Computed values

formula; system; method; remark; result
CHCC adsorbed on Si-terminated ZrSi2(021) (axes c < a < b); -; r2SCAN+rVV10//rev-vdW-DF2; the same calculation in rev-vdW-DF2 missed its lab check; formation energy (against CH4(g) and H2(g)) 4.11 eV
stepped H-covered Si(001)-(2×1) with SB steps of the nonrebonded type; reaction SiH3(g) + H* → SiH4(g) (abstraction by a radical) at a surface Si atom at a step's edge, 4.73 nm² slab cell; RPBE//r2SCAN+rVV10; not checked against measurements; "reaction energy (from the separated reactants to the separated products) -0.57 eV; reaction energy (from the separated reactants to the adsorbed products, before desorption) -0.36 eV; desorption energy of the gaseous product -0.21 eV"
pair of neutral Fe and Mo atoms in vacuum; classical trajectories on the repulsive branch of the lowest potential curve found, at the stated c.m. energy; scalar-relativistic CCSD(T); "not checked against measurements; less sure, as one determinant describes the pair poorly"; "momentum-transfer cross section (at 100 eV) 3.54 Å²; momentum-transfer cross section (at 300 eV) 2.32 Å²; momentum-transfer cross section (at 1000 eV) 1.35 Å²; momentum-transfer cross section (at 3000 eV) 0.716 Å²"
bare Ru(0001); gain peak (mostly the antisymmetric deformation of CH3 bonded to C) in the infrared difference spectrum (after less before, reacting groups only, field normal to the surface, 20 cm-1 line width) of the step EtSH → SEt* + H* (EtSH dissociates at a bond to H), 1.0 nm² cell; r2SCAN+rVV10; "not checked against measurements; the product may have lower forms"; infrared intensity gained (per cell, as that of one line of the same height) 3.6 km/mol